- WCr2 (I4/mmm), (100) surface plane: r²SCAN work function φ 3.76 eV
- Sc5Rh2Ga4 (Pbam), (111) surface: r²SCAN work function φ 3.51 eV
- Zr3Te (I-4), (110) surface plane: r²SCAN work function φ 3.22 eV
- HfTiN (P-3m1), (10-12) surface plane: r²SCAN work function φ 3.96 eV